[r²SCAN] Na3Ca2AuO6 (C2/m): elastic constant (C46) = -4.1 GPa
[r²SCAN] NiGe (P63/mmc): elastic constant (C11) = 201 GPa, elastic constant (C12) = 146 GPa, elastic constant (C13) = 109 GPa, elastic constant (C33) = 269 GPa, elastic constant (C44) = 101 GPa
[r²SCAN] Al₈Mg (I4/mmm, #139): elastic constant (C11) = 143 GPa, elastic constant (C12) = 50.6 GPa, elastic constant (C13) = 56.0 GPa, elastic constant (C33) = 139 GPa, elastic constant (C44) = 47.8 GPa, elastic constant (C66) = 33.6 GPa
[r2SCAN+U] Ba2YFeO6 (Fm-3m): elastic constant (C11) = 270 GPa, elastic constant (C12) = 78.1 GPa, elastic constant (C44) = 77.5 GPa
[r²SCAN] Au₂BPd₃ (Immm, #71): elastic constant (C11) = 179 GPa, elastic constant (C12) = 124 GPa, elastic constant (C13) = 142 GPa, elastic constant (C22) = 257 GPa, elastic constant (C23) = 119 GPa, elastic constant (C33) = 252 GPa
[r²SCAN] CuO₆Sr₂Ta (C2/m, #12): elastic constant (C44) = 73.1 GPa, elastic constant (C55) = 34.5 GPa, elastic constant (C66) = 46.6 GPa, elastic constant (C15) = -32.0 GPa, elastic constant (C25) = -24.9 GPa, elastic constant (C35) = -43.3 GPa
[r²SCAN] Ge₂La₂Pt (C2/m, #12): elastic constant (C46) = -10.2 GPa
[r²SCAN] InO₄V (Pnc2, #30): elastic constant (C44) = 28.6 GPa, elastic constant (C55) = 56.8 GPa, elastic constant (C66) = 99.4 GPa
[r²SCAN] NP₃V₅ (P6₃/mcm, #193): elastic constant (C11) = 391 GPa, elastic constant (C12) = 131 GPa, elastic constant (C13) = 121 GPa, elastic constant (C33) = 302 GPa, elastic constant (C44) = 83.6 GPa
[r2SCAN+rVV10] C₁₀H₁₆N₂O₄ (P2₁, #4): elastic constant (C11) = 19.3 GPa, elastic constant (C12) = 9.2 GPa, elastic constant (C13) = 8.7 GPa, elastic constant (C22) = 16.9 GPa, elastic constant (C23) = 12.0 GPa, elastic constant (C33) = 13.7 GPa
[r2SCAN+rVV10] Cs8In2O7 (P21/c): elastic constant (C11) = 68.1 GPa, elastic constant (C12) = 24.2 GPa, elastic constant (C13) = 21.4 GPa, elastic constant (C22) = 57.1 GPa, elastic constant (C23) = 24.6 GPa, elastic constant (C33) = 48.9 GPa
[r²SCAN] AuLa₆Ru₂ (C2/m, #12): elastic constant (C46) = 0.6 GPa
[r²SCAN] NbCo5Al4 (P4/mmm): elastic constant (C11) = 294 GPa, elastic constant (C12) = 86.5 GPa, elastic constant (C13) = 113 GPa, elastic constant (C33) = 283 GPa, elastic constant (C44) = 148 GPa, elastic constant (C66) = 131 GPa
[r²SCAN] GeLa₂Rh (P2₁/m, #11): elastic constant (C44) = 0.5 GPa, elastic constant (C55) = 8.5 GPa, elastic constant (C66) = 15.6 GPa, elastic constant (C15) = 7.5 GPa, elastic constant (C25) = 5.0 GPa, elastic constant (C35) = 15.1 GPa
[r²SCAN] MoPt₄ (I4/m, #87): elastic constant (C16) = -35.2 GPa
[r²SCAN] Ag₈AlSn₂ (P1̄, #2): elastic constant (C11) = 130 GPa, elastic constant (C12) = 72.2 GPa, elastic constant (C13) = 73.6 GPa, elastic constant (C22) = 121 GPa, elastic constant (C23) = 75.6 GPa, elastic constant (C33) = 119 GPa
[r2SCAN+rVV10] C₁₂H₈Br₂O (Ccc2, #37): elastic constant (C44) = 2.8 GPa, elastic constant (C55) = 7.3 GPa, elastic constant (C66) = 3.4 GPa
[r²SCAN] AsLa₃O₃ (C2/m, #12): elastic constant (C46) = 2.3 GPa
[r²SCAN] AlF₆GaZn (P312, #149): elastic constant (C11) = 96.4 GPa, elastic constant (C12) = 58.1 GPa, elastic constant (C13) = 27.8 GPa, elastic constant (C33) = 42.4 GPa, elastic constant (C44) = 10.2 GPa, elastic constant (C15) = 3.6 GPa
[r²SCAN] Au₂Ca₄Rh (R3̄m, #166): elastic constant (C11) = 76.6 GPa, elastic constant (C12) = 32.7 GPa, elastic constant (C13) = 34.5 GPa, elastic constant (C33) = 69.4 GPa, elastic constant (C44) = 25.0 GPa, elastic constant (C14) = 5.7 GPa
[r²SCAN] La3ZnSi (P-1): elastic constant (C24) = -2.0 GPa, elastic constant (C25) = 3.5 GPa, elastic constant (C26) = -7.0 GPa, elastic constant (C34) = -1.7 GPa, elastic constant (C35) = -1.1 GPa, elastic constant (C36) = -0.9 GPa
[r²SCAN] Pd₆ScSn₂ (C2/m, #12): elastic constant (C44) = 57.2 GPa, elastic constant (C55) = 39.0 GPa, elastic constant (C66) = 57.3 GPa, elastic constant (C15) = 18.2 GPa, elastic constant (C25) = 1.1 GPa, elastic constant (C35) = -22.6 GPa
[r2SCAN+rVV10] AlRbS₃ (Cc, #9): elastic constant (C46) = -5.5 GPa
[r²SCAN] PrRh2P2 (P4/nmm): elastic constant (C11) = 252 GPa, elastic constant (C12) = 115 GPa, elastic constant (C13) = 126 GPa, elastic constant (C33) = 262 GPa, elastic constant (C44) = 87.6 GPa, elastic constant (C66) = 66.1 GPa
[r²SCAN] Mo₃Nb₂W₃ (Immm, #71): elastic constant (C11) = 410 GPa, elastic constant (C12) = 220 GPa, elastic constant (C13) = 161 GPa, elastic constant (C22) = 415 GPa, elastic constant (C23) = 163 GPa, elastic constant (C33) = 460 GPa
[r2SCAN+rVV10] NbBr4 (C2/m): elastic constant (C11) = 30.5 GPa, elastic constant (C12) = 8.0 GPa, elastic constant (C13) = 5.1 GPa, elastic constant (C22) = 81.5 GPa, elastic constant (C23) = 8.1 GPa, elastic constant (C33) = 31.6 GPa
[r²SCAN] Ge₅Ti₆ (Ibam, #72): elastic constant (C44) = 79.8 GPa, elastic constant (C55) = 96.6 GPa, elastic constant (C66) = 92.5 GPa
[r2SCAN+U] Ca₂CrO₆V (P2₁/c, #14): elastic constant (C44) = 121 GPa, elastic constant (C55) = 110 GPa, elastic constant (C66) = 110 GPa, elastic constant (C15) = 1.8 GPa, elastic constant (C25) = 4.5 GPa, elastic constant (C35) = -8.7 GPa
[r²SCAN] Co₂Sn₃ (C2/c, #15): elastic constant (C44) = 68.1 GPa, elastic constant (C55) = 85.3 GPa, elastic constant (C66) = 38.1 GPa, elastic constant (C15) = 12.9 GPa, elastic constant (C25) = -4.8 GPa, elastic constant (C35) = 8.9 GPa
[r²SCAN] Hf₃Si₂Zr (Fmm2, #42): elastic constant (C11) = 280 GPa, elastic constant (C12) = 78.2 GPa, elastic constant (C13) = 78.0 GPa, elastic constant (C22) = 274 GPa, elastic constant (C23) = 81.9 GPa, elastic constant (C33) = 264 GPa
[r²SCAN] AgSe₂Tm (P2₁2₁2₁, #19): elastic constant (C11) = 84.2 GPa, elastic constant (C12) = 39.9 GPa, elastic constant (C13) = 46.0 GPa, elastic constant (C22) = 86.0 GPa, elastic constant (C23) = 50.7 GPa, elastic constant (C33) = 103 GPa
[r2SCAN+rVV10] Sb (Cmce, #64): elastic constant (C11) = 80.6 GPa, elastic constant (C12) = 12.7 GPa, elastic constant (C13) = 28.3 GPa, elastic constant (C22) = 52.9 GPa, elastic constant (C23) = 6.9 GPa, elastic constant (C33) = 28.2 GPa